Calculated properties

Calculations on one tin atom on free-standing monolayer 1H-MoS<sub>2</sub> with one molybdenum vacancy with r2SCAN+rVV10 (remark: not checked against measurements; leaving the opening costs more) yield a permeation barrier across the sheet, referenced to the lowest-energy site of 2.05 eV.

Calculations on one aluminum atom on free-standing monolayer 1H-TaS<sub>2</sub> with one tantalum vacancy with r2SCAN+rVV10 on rev-vdW-DF2 geometries (remark: not checked against measurements; leaving the opening costs more; noisy, as this method makes the sheet falsely magnetic) yield a permeation barrier across the sheet, referenced to the lowest-energy site of 0.00 eV.

With r2SCAN+rVV10, we obtain for one Al atom on free-standing pristine monolayer 1T-PtSe2 (remark: not checked against measurements; may not be converged) a permeation barrier across the sheet, referenced to the lowest-energy site of 2.27 eV.

Calculations on single Cr atom on suspended single-layer GaSe with one V_Se in the top face with r2SCAN+rVV10 (remark: not checked against measurements; the highest hop lies on one face, not in the crossing; leaving the opening costs more) yield a permeation barrier across the sheet, referenced to the lowest-energy site of 2.14 eV.

With rev-vdW-DF2, we obtain for one Mo atom on a free-standing trigonal-prismatic (1H) TaS<sub>2</sub> monolayer missing one S atom from its upper face (remark: not checked against measurements) a permeation barrier across the sheet, referenced to the lowest-energy site of 2.23 eV.

Calculations on isolated Cr atom on free-standing monolayer 1H-MoS<sub>2</sub> containing a tilt grain boundary of misorientation angle 21.8° made of 5- and 7-membered rings with S-S homoelemental bonds with r2SCAN+rVV10 (remark: not checked against measurements; assumes that the spin changes freely; leaving the opening costs more) yield a permeation barrier across the sheet, referenced to the lowest-energy site of 1.42 eV.

With RPBE on r2SCAN+rVV10 geometries, we obtain for single Fe atom on free-standing ML 1T-TiS<sub>2</sub> with a top-bottom S vacancy pair at the shortest possible separation (remark: not checked against measurements; the empty opening is metastable) a permeation barrier across the sheet, referenced to the lowest-energy site of 1.53 eV.